DLPNO-CCSD(T)/CBS//B3LYP-D4 plus ωB97M-V/SMD solvation predicts that the aqueous-phase oxidation of Si(OH)3-SiH2OH (a model cluster for silicon) by HO2⁻ at the Si-Si bond (3 further explicit waters, etchant at 1 mol/L, an alternative to the lowest path found, multistep oxidation) (remark: this method missed its lab check) has a ΔG‡(25 °C, largest rise from reactants or any earlier minimum) of 31.9 kJ mol⁻¹.

r2SCAN-D4/SMD//B3LYP-D4 gives In-O bond breaking by H2PO4⁻(aq) in In2O3 modeled as an In(OH)2(H2O)-OIn(OH)2(H2O) cluster (3 further explicit waters, etchant at 1 mol/L, a path on which the metal first binds the new group) (remark: this method missed its lab check; the metal has fewer neighbors than in many solids, so may react far more easily than its film; the metal may hold too few waters; ωB97M-V's barriers on metals are below measured ones; forms with a further bridge, which can be much lower, were left out) a ΔG‡(25 °C, largest rise from reactants or any earlier minimum) of 45.9 kJ mol⁻¹ and a log₁₀(k_TST/s⁻¹) per bond (25 °C, [etchant] = 1 M) of 4.7.

LC-ωPBE-D3(BJ)/SMD//B3LYP-D4 predicts that the aqueous cleavage of the Sn-N bond of Sn(OH)3-NHSn(OH)3 (a cluster model of the oxidised surface of a nitride of Sn) by F⁻ (3 further explicit waters, etchant at 1 mol/L, a path on which the metal first binds the new group) (remark: this method missed its lab check; the metal has fewer neighbors than in many solids, so may react far more easily than its film; the metal may hold too few waters; ωB97M-V's barriers on metals are below measured ones; forms with a further bridge, which can be much lower, were left out) has a ΔG‡(25 °C, largest rise from reactants or any earlier minimum) of 73.9 kJ mol⁻¹ and a log₁₀(k_TST/s⁻¹) per bond (25 °C, [etchant] = 1 M) of -0.2.

LC-ωPBE-D3(BJ)/SMD//B3LYP-D4 predicts that oxidation by aqueous peracetic acid (PAA) of the Si-H bond in silicon modeled as a Si(SiH3)2(OH)-H cluster (3 further explicit waters, etchant at 1 mol/L, an alternative to the lowest path found, one-step oxidation) (remark: this method missed its lab check) has a ΔG‡(25 °C, largest rise from reactants or any earlier minimum) of 148.8 kJ mol⁻¹.

ωB97M-V/C-PCM//B3LYP-D4 predicts that Si-O bond breaking by H2F3⁻(aq) in SiO2 modeled as a Si(OH)3-OSiH3 cluster (3 further explicit waters, etchant at 1 mol/L, associative path) (remark: this method missed its lab check) has a ΔG‡(25 °C, largest rise from reactants or any earlier minimum) of 48.2 kJ mol⁻¹ and a log₁₀(k_TST/s⁻¹) per bond (25 °C, [etchant] = 1 M) of 4.3.

PBE0-D3(BJ)/SMD//B3LYP-D4 predicts that Si–N bond cleavage by aqueous OH⁻ in the silicon nitride cluster model SiF3-NH2 (3 further explicit waters, etchant at 1 mol/L, associative path) (remark: this method missed its lab check; ωB97M-V's Si-N barriers are far below those from measured etch rates) has a ΔG‡(25 °C, largest rise from reactants or any earlier minimum) of 40.9 kJ mol⁻¹ and a log₁₀(k_TST/s⁻¹) per bond (25 °C, [etchant] = 1 M) of 5.6.

ωB97M-V/C-PCM//B3LYP-D4 predicts that the aqueous oxidation of the Si-Si bond of Si(BH3⁻)(SiH3)(OH)-SiH3 (a cluster model of silicon with boron) by H2O2 (3 further explicit waters, etchant at 1 mol/L, one-step oxidation) (remark: this method missed its lab check) has a ΔG‡(25 °C, largest rise from reactants or any earlier minimum) of 123.7 kJ mol⁻¹ and a log₁₀(k_TST/s⁻¹) per bond (25 °C, [etchant] = 1 M) of -8.9.

LC-ωPBE-D3(BJ)/SMD//B3LYP-D4 predicts that the breaking of the Si–N bond by an aqueous F⁻ ion in a Si(OSiH3)2(NH2)-NHSiH3 cluster representing silicon oxynitride (3 further explicit waters, etchant at 1 mol/L, associative path) (remark: this method missed its lab check; ωB97M-V's Si-N barriers are far below those from measured etch rates) has a ΔG‡(25 °C, largest rise from reactants or any earlier minimum) of 89.3 kJ mol⁻¹ and a log₁₀(k_TST/s⁻¹) per bond (25 °C, [etchant] = 1 M) of -2.9.